First-principles data

| compound | space group | case | functional | remark | result |
|---|---|---|---|---|---|
| Sr2GdO4 | #55 | - | DFT-HSE06 | - | maximum site-projected spin moment 6.821 μ_B |
| SrCuCo2F8(100) surface | #65 | 10.2 Å thick film | HISS | - | maximum site-projected spin moment 2.747 μ_B |
| CoVO4(001) surface | #12 | 5.9 Å thick film | DFT-PBEsol | - | maximum site-projected spin moment 1.534 μ_B |
| wurtzite-stannite MgCu2SiS4 | - | Hf substitutional on Cu, 1 of 8 replaced | DFT (LDA) | doubtful: differences from other cells or methods may come from unequal k-meshes, smearings or other settings | maximum site-projected spin moment 0.444 μ_B |
| KNdS2 | #166 | - | PBEsol+SOC | - | maximum site-projected spin moment 2.866 μ_B; largest single-atom μ_orb (magnitude) 2.068 μ_B |
| LiMnSb | #129 | - | DFT-PBEsol | - | maximum site-projected spin moment 3.780 μ_B |
| TiVO4 | P21/m | (001) surface, 17.9 Å film | DFT-HSE06 | - | maximum site-projected spin moment 0.796 μ_B |
| La2GeI2 | #166 | P substitutional on Ge, 1 of 7 replaced | DD-RSH-CAM | - | maximum site-projected spin moment 0.037 μ_B |